Computed values

| Formula | Symmetry | System | Method | Remark | Result |
|---|---|---|---|---|---|
| bare Mo(110) | - | surface Mo atom (bonded to 10 Mo, and to 3 C of the adsorbate; 0.1 Å above the adsorbate-free surface's top heavy atom) beside the adsorbed product of the step CoCp2 → Co(C5H5)* + C5H5*, coverage 0.89 per nm² | RPBE ΔSCF on r2SCAN+rVV10 geometries | its lab check passed, but had no case like this; the product may have lower forms | core-level Mo 3d5/2 binding energy (from the Fermi level, calibrated to one measured line) 227.78 eV; core-level Mo 3d5/2 binding-energy shift (relative to the substrate's own line) -0.12 eV |
| cubic carbon | Fd-3m, no. 227 | carbon interstitial adjacent to germanium on a lattice site (C(i)–Ge(C)), charge -1, Cs symmetry, atom: the defect's C, with 3 C as neighbours | DFT (r2SCAN) | the defect has a further local mode, which wasn't calculated | on-site force constant (stiffest axis, with all other atoms held) 96.0 eV/Å²; on-site force constant (middle axis, with all other atoms held) 75.2 eV/Å²; on-site force constant (softest axis, with all other atoms held) 14.4 eV/Å² |
| CpHf(NMe2)3/Al(111) (clean surface) | - | not dissociated, surface concentration 0.91E14 cm-2 | rev-vdW-DF2 | the same calculation in r2SCAN+rVV10 missed its lab check | adsorption energy (negative if bound) -0.93 eV |
| ZrCl4 adsorbed on chlorinated α-Al2O3(0001), with 5.1 terminal Cl and 5.1 bridging OH per nm² | - | coverage 0.73 per nm², intact | r2SCAN+rVV10 | - | deformation energy of the surface 1.28 eV; deformation energy of the adsorbate 0.94 eV; interaction energy of the deformed adsorbate and surface -2.62 eV; nonlocal dispersion term of the adsorption energy -0.45 eV; zero-point energy change on adsorption 0.03 eV; highest harmonic wavenumber of the adsorbate 424 cm-1 |
| amorphous InGaZnO_x (In/Ga/Zn molar ratio 1/3/2) | - | O atom (bonded to 2 Ga and 1 Zn; 3.37 Å from the defect) at interstitial H (charge +1; as a hydroxyl; nearest metals Zn at 2.3 Å, In at 2.6 Å, Ga at 2.8 Å, Zn at 2.9 Å and Ga at 2.9 Å) | HSE06 on r2SCAN geometries | such values missed their lab check; a learned potential made the glass; includes a lasting rearrangement of the glass | quadrupole coupling C_Q of ¹⁷O -5.56 MHz |
| dried amorphous SiO2, with strained, exposed Si and 1.4 free OH per nm² | - | N atom (bonded to H, C and Si; accepting an H bond from O, donating an H bond to O) of intact adsorbed SiH2(NHtBu)2, coverage 0.69 per nm² | HSE06 ΔSCF on r2SCAN+rVV10 geometries | not checked against measurements; one small patch, and a learned potential made the glass; the surface is metastable, as it has a lower form | core-level N 1s binding-energy shift (relative to N bonded to H, C and Si in gaseous SiH2(NHtBu)2) 1.23 eV |
| clean wz-ZnO(10-10) surface | - | ordered monolayer of the phosphonic acid C6H7O3P (R-PO(OH)2 → RPO3H* + H*, R = phenyl, H* on a surface anion), 2.98 × 10¹⁴ molecules/cm², 1 per cell | optB88-vdW on rev-vdW-DF2 geometries | this kind of calculation missed its lab check; such changes were mostly too negative | change in work function on coating (the step in the vacuum level, with no band bending) -0.72 eV |
| 2H-aluminum nitride | - | scandium substitutional on aluminum adjacent to a magnesium substitutional on aluminum (ScAl–MgAl), charge 0, spin 1/2, about Cs symmetry, nucleus: Al with 4 N at 1.87 to 1.90 Å, 1.9 Å from the atom with the most spin | hybrid DFT (HSE06) | the isotropic part lacks core polarization | principal ²⁷Al hyperfine value (smallest in size) -22.7 MHz; principal ²⁷Al hyperfine value (middle in size) -24.8 MHz; principal ²⁷Al hyperfine value (largest in size) -25.7 MHz |
| Ge(111) surface with H termination | - | reaction GaCH3(g) + H* → GaH(CH3)* (insertion in a surface bond) at a surface Ge atom, 1.25 nm² supercell | r2SCAN+rVV10 | - | length of the new Ga-Ge bond in the product 2.43 Å; length of the new Ga-H bond in the product 1.56 Å |
| cyclo[CH2CH2CH2CHCH] adsorbed on Mo/N-terminated β-Mo2N(001) | - | - | RPBE//rev-vdW-DF2 | the same calculation in rev-vdW-DF2 missed its lab check | adsorption energy (negative if bound) -0.25 eV; formation energy (against CH4(g) and H2(g)) 5.12 eV |
| clean Ir(100) surface after uptake of 6.8 S atoms/nm² | - | reaction H2S(g) → S(surface) + H2(g), 1.18 nm² supercell | rev-vdW-DF2//r2SCAN+rVV10 | r2SCAN+rVV10 missed its lab check | mean reaction energy (from zero up to this coverage) -2.56 eV |
| monoclinic hafnium oxide | - | interstitial hydrogen atom adjacent to an indium substitutional on hafnium (H(i)–In(Hf)), total magnetic moment 0 μB for q = 0 and 1 μB for q = -1 | DD-r2SCAN | one charge is never the lowest (negative U) | transition level above valence band (0/-1) 6.13 eV; transition level below conduction band (0/-1) 0.45 eV |
| reaction TaH(NH2)Cp2* → TaHCp2* + NH2* on N-terminated ε-TaN(10-11) | - | - | rev-vdW-DF2 | this method missed its lab check; an adsorbate's ring lies on the surface, and has nearly left its metal | activation barrier from the adsorbed reactant 1.08 eV |
| antipolar Pbca Hf0.5Zr0.5O2 (001) slab in vacuum (6 cation layers) | - | indexed on a 10.0 × 5.2 × 5.1 Å cell, Hf and Zr in alternate planes, bare, doped with 2 N for O and 1 O vacancy per 53 Å² cell, dopants in the outermost cation layer | LDA on r2SCAN+rVV10 geometries | not checked against measurements; includes a lasting rearrangement of the host | solution energy (taking up NH3 and giving off H2O) 2.447 eV per N; change on doping in the vacuum-level step (face near the dopants minus far face) 0.28 eV |
| non-crystalline InGaZnO4 | - | Ga atom (bonded to 4 O; 2.94 Å from the defect) at an O vacancy holding one H (charge -1; as H on metal; the missing O was bonded to 1 In, 1 Ga and 1 Zn; nearest metals Zn at 1.7 Å, In at 1.9 Å, Ga at 2.3 Å, Ga at 2.6 Å and Ga at 3.1 Å) | DFT (r2SCAN) | such values missed their lab check; a learned potential made the glass; it may ionize in a larger cell; metals trap two of the electrons, and in HSE06 such forms are almost never as stable as charge +1 | quadrupole coupling C_Q of ⁷¹Ga -13.4 MHz; field-gradient asymmetry η 0.76 |
| amorphous In-Ga oxide (In:Ga = 1:1) | - | O atom (neighbours In at 2.07 Å (which has 6 O), In at 2.08 Å (6 O), In at 2.11 Å (6 O)), defect-free, quenched sample 7, 1 eV broadening, energy scale calibrated to ZnO's measured peak | r2SCAN with half a core hole | such values missed their lab check; a learned potential made the glass | onset of the O K-edge absorption (where the cross-section reaches 0.25 Mb) 531.20 eV; centroid of the O K-edge absorption (over 528 to 548 eV) 538.54 eV; peak energy of the O K-edge absorption (1st of 3 peaks) 533.0 eV; peak energy of the O K-edge absorption (2nd of 3 peaks) 538.3 eV; peak energy of the O K-edge absorption (3rd of 3 peaks) 542.8 eV |
| gas-phase abstraction MoH2(EtCp)2 + H → MoH2(cyclo[C(CH2CH2)CHCHCHCH])(EtCp) + H2 | - | - | ωB97M-V//ωB97X-D3(BJ) | this method missed its lab check on activation energies | activation enthalpy at 298 K (from separated reactants, doublet path) 35.4 kJ/mol |
| amorphous InGaZnO_x (In/Ga/Zn molar ratio 2/3/1) | - | O atom (neighbours Ga at 1.84 Å (which has 4 O), Ga at 1.97 Å (4 O), In at 2.20 Å (5 O), In at 2.29 Å (6 O)), non-defective cell, melt-quench realization 6, spectrum broadened by 1 eV, photon energies calibrated using the experimental ZnO peak | r2SCAN with half a core hole | not checked against measurements; a learned potential made the glass | peak cross-section of the O K-edge absorption (1st of 3 peaks) 1.06 Mb; peak cross-section of the O K-edge absorption (2nd of 3 peaks) 1.59 Mb; peak cross-section of the O K-edge absorption (3rd of 3 peaks) 0.52 Mb |
| glassy Zn2SiO4 | - | reaction Zn-O + H2 → Zn-H + H-O of one molecule with one Zn-O bond, one representative bond of length 1.87 Å between the attacked Zn (bound to 4 O) and the departing O (bound to 1 Si and 2 Zn, at 111° and 127° to the bond) | rev-vdW-DF2 on r2SCAN+rVV10 geometries | barely checked against measurements; a learned potential made the glass; probably about 0.2 eV too low, to judge by coupled cluster on molecules; the search is unsure in glasses with a metal; reducing the cations instead may be far more favourable | transition-state energy (relative to the free gas and the empty glass) 1.69 eV; activation barrier (from the molecule's lowest state beside the bond) 1.69 eV |
| Ru(0001) with no preadsorbed species | - | band of the antisymmetric C-H stretch of CH3 bonded to Ga (4 modes per cell) at the reacting site after the step GaMe3 → GaMe2* + Me*, 1.0 nm² surface cell | r2SCAN+rVV10 | not checked against measurements; the product may have lower forms | infrared intensity (per cell, field normal to the surface) 4.6 km/mol |
| amorphous indium gallium oxide with an atomic In:Ga ratio of 3:1 | - | In atom (with a share of the trapped electrons; neighbours O at 2.07, 2.22 and 2.33 Å; nearest metal In at 3.06 Å; 4.11 Å from the defect) at interstitial H (charge -1; as a hydroxyl; nearest metals In at 2.3 Å, In at 2.4 Å, In at 2.7 Å, In at 2.9 Å and In at 2.9 Å) | LAK ΔSCF on r2SCAN geometries | not checked against measurements; a learned potential made the glass; metals trap two of the electrons, and in HSE06 such forms are almost never as stable as charge +1; without the cell's charged background, about 0.2 eV higher per unit of positive charge | core-level In 3d binding-energy shift (relative to its element's mean in the defect-free film) -0.25 eV |
| 3C-SiC | F-43m | Ni on Si's site, 3C polytype, charge -1, spin 3/2, about Td symmetry, nucleus: Ni with 4 C at 1.98 Å, part of the defect and with the most spin | PBEsol on HSE06 geometries | - | net spin on the atom (in its Voronoi cell) 1.243 electrons |
| gaseous FeCp2 | - | name: bis(cyclopentadienyl)iron | binary-encounter-Bethe (BEB) theory on Hartree-Fock orbitals with an ωB97M-V threshold | not checked against measurements; its ionization threshold is unsure | total electron-impact ionization cross section at 50 eV 24.0 Å²; total electron-impact ionization cross section at 70 eV 25.6 Å²; total electron-impact ionization cross section at 100 eV 25.2 Å² |
| AlH2(CH2CHCH2)* → AlH(CH2CHCH2)* + H* on the Al-terminated NiAl(100) surface | - | - | r2SCAN+rVV10//rev-vdW-DF2 | this method puts whole depositions too far uphill | reaction energy (each species adsorbed separately) 0.04 eV |
| Al(hfac) adsorbed on Al-terminated θ-CuAl2(001) precovered with 8.2 F per nm² | - | 1.83 nm² cell, hfac: hexafluoroacetylacetonate | optB88-vdW//rev-vdW-DF2 | the same calculation in rev-vdW-DF2 missed its lab check on clean surfaces; the surface itself rearranges; may include a further rebuilding of the surface | formation energy (against Al(s), H2O(g), CH4(g), HF(g) and H2(g)) 6.69 eV; change in adsorption energy from the clean surface (positive if weaker) 0.27 eV |
| monoclinic gallium oxide | - | gallium vacancy adjacent to a fluorine substitutional on oxygen (VGa–FO), CN(Ga site) = 4 O at 1.84 Å on average, CN(O site) = 3 Ga at 1.91 Å on average, total moment 3 μ_B in the +1 charge state and 2 μ_B in the 0 charge state, using the metastable structure of the +1 charge state | DD-r2SCAN | the host also self-traps holes; such barriers missed their lab check, and real ones can be far lower | Marcus capture barrier (hole capture at charge 0) 0.00 eV |
| the product complex of the gas-phase protolysis Ru(acac)3 + HI → Ru(acac)2I + Hacac | - | doublet; Hacac: acetylacetone (enol), acac: acetylacetonate | ωB97M-V//ωB97X-D3(BJ) | not checked against measurements | enthalpy at 298 K relative to the separated reactants -53.3 kJ/mol |
| (2×1)-reconstructed Si(100) surface with each dimer atom capped by one F | - | Al atom (bonded to 2 C and Cl, and to F of the surface) of intact adsorbed AlMe2Cl, coverage 0.85 × 10¹⁴ cm⁻² | HSE06 ΔSCF on r2SCAN+rVV10 geometries | its lab check passed, but had no case like this; its calibration, in a metal, may not carry over; at best metastable, as a reacted form is lower | core-level Al 2p3/2 binding energy (from the vacuum level of the adsorbate-free surface, calibrated to one measured line) 79.51 eV |
| amorphous gallium zinc oxide with an atomic Ga:Zn ratio of 2:1 | - | Zn atom (with a share of the trapped electrons; neighbours O at 1.98, 2.06 and 2.22 Å; nearest metal Ga at 2.49 Å; 3.62 Å from the defect) at an O vacancy holding one H (charge -1; as H on metal; the missing O was bonded to 2 Ga and 1 Zn; nearest metals Ga at 1.7 Å, Zn at 2.0 Å, Ga at 2.5 Å, Zn at 3.0 Å and Ga at 3.1 Å) | LAK on r2SCAN geometries | such values missed their lab check; a learned potential made the glass; metals trap two of the electrons | quadrupole coupling C_Q of ⁶⁷Zn 22.8 MHz; field-gradient asymmetry η 0.87 |
| amorphous In-Ga-Zn oxide (In:Ga:Zn = 2:1:1) | - | O atom (bonded to 1 In and 2 Ga; to 1 In, 1 Ga and 1 Zn without the defect; 2.08 Å from the defect) at an O vacancy (charge +2; the missing O was bonded to 1 In, 2 Ga and 1 Zn; nearest metals Ga at 2.1 Å, Ga at 2.3 Å, In at 2.7 Å, Ga at 3.0 Å and Zn at 3.0 Å) | DFT (r2SCAN) | such values missed their lab check; a learned potential made the glass; includes a lasting rearrangement of the glass | quadrupole coupling C_Q of ¹⁷O 6.33 MHz; field-gradient asymmetry η 0.85 |
| unfunctionalized TiN(100) | - | ordered monolayer of the alcohol C12H26O (R-OH → RO* + ½ H2, R = dodecyl), 3.2 × 10¹⁴ molecules/cm², 2 per cell | rev-vdW-DF2 | this kind of calculation missed its lab check | monolayer thickness (from the uncoated surface's top atom to the molecules', not counting H) 10.2 Å |
| amorphous In-Zn oxide (In:Zn = 2:1) | - | In atom (bonded to 5 O; to 6 O without the defect; 2.05 Å from the defect) at an O vacancy (charge 0; the missing O was bonded to 3 In and 1 Zn; nearest metals In at 1.6 Å, Zn at 1.8 Å, In at 2.0 Å, In at 2.9 Å and In at 3.7 Å) | DFT (r2SCAN) | such values missed their lab check, which had only other elements; a learned potential made the glass; includes a lasting rearrangement of the glass | quadrupole coupling C_Q of ¹¹⁵In -122 MHz; field-gradient asymmetry η 0.84 |